Calculated properties

According to r2SCAN meta-GGA, Al$_{4}$Sb$_{3}$As [P-43m, cubic] has a K$_{0}$ of 60 GPa.
According to MACE-MPA-0+D3(BJ) (machine-learned potential), CuInSSe [Cc, monoclinic] has a K$_{0}$ of 66 GPa.
According to DFT (PBE), Li$_{2}$TaNbO$_{6}$ [Amm2, orthorhombic] has a K$_{0}$ of 69 GPa.
At the PBE+D3 level, InGaS3 [R3c] shows a K$_{0}$ of 76 GPa.
At the optB88-vdW level, SnSb$_{2}$S$_{2}$Te$_{2}$ [R3m, rhombohedral] shows a K$_{0}$ of 35 GPa.
At the MACE-MPA-0 (machine-learned potential) level, Fe$_{2}$Pt$_{3}$Ni$_{3}$ [P4mm, tetragonal] shows a K$_{0}$ of 224 GPa.
At the PET-MAD-S 1.6 (machine-learned potential) level, Ga$_{2}$Al$_{2}$Sb$_{3}$As [R3m, rhombohedral] shows a K$_{0}$ of 55 GPa.
According to PET-MAD-S 1.6 (machine-learned potential), Hf$_{2}$ZrTiN$_{4}$ [Cmmm, orthorhombic] has a K$_{0}$ of 225 GPa.
At the MACE-MPA-0 (machine-learned potential) level, simple cubic As shows a K$_{0}$ of 84 GPa. In the lab, As (R-3m) shows a bulk modulus of 59 GPa.
At the r2SCAN meta-GGA level, AlGa$_{3}$N$_{4}$ [P-43m, cubic] shows a K$_{0}$ of 201 GPa.
According to SevenNet-0+D3(BJ) (machine-learned potential), Ge$_{3}$Si$_{3}$N$_{8}$ [Cc, monoclinic] has a K$_{0}$ of 188 GPa.
At the PET-OMat-S (machine-learned potential) level, Mo3Ru3Co [R3m] shows a K$_{0}$ of 246 GPa.
At the PET-MAD-S 1.6 (machine-learned potential) level, PbCdF$_{4}$ [R-3m, rhombohedral] shows a K$_{0}$ of 88 GPa.
At the DFT (PBEsol) level, In4PAs3 [Pm] shows a K$_{0}$ of 58 GPa.
According to SevenNet-0+D3(BJ) (machine-learned potential), MgZnCl$_{4}$ [C2/m, monoclinic] has a K$_{0}$ of 22 GPa.
According to DFT (PBEsol), YSc$_{4}$N$_{5}$ [C2/m, monoclinic] has a K$_{0}$ of 203 GPa.
According to MACE-MPA-0 (machine-learned potential), RhPtNiAl$_{3}$ [Amm2, orthorhombic] has a K$_{0}$ of 184 GPa.
At the PET-OMat-S (machine-learned potential) level, Cs$_{5}$KZnSe$_{4}$ [Cc, monoclinic] shows a K$_{0}$ of 15 GPa.
According to GFN1-xTB (tight binding), zinc-blende SiGe [F-43m] has a K$_{0}$ of 76 GPa.
At the MACE-MPA-0 (machine-learned potential) level, Ta$_{4}$Nb$_{2}$C$_{3}$ [Cm, monoclinic] shows a K$_{0}$ of 276 GPa.
At the MACE-MPA-0 (machine-learned potential) level, Sn$_{2}$SiGeO$_{8}$ [Immm, orthorhombic] shows a K$_{0}$ of 204 GPa.
At the PET-MAD-S 1.6 (machine-learned potential) level, Sn$_{4}$Ge$_{8}$SeS$_{3}$Te$_{8}$ [P3m1, trigonal] shows a K$_{0}$ of 29 GPa.
At the DFT (PBEsol) level, YScIn$_{2}$N$_{4}$ [R3m, rhombohedral] shows a K$_{0}$ of 183 GPa.
At the SevenNet-0 (machine-learned potential) level, RhCu [P-6m2] shows a K$_{0}$ of 196 GPa.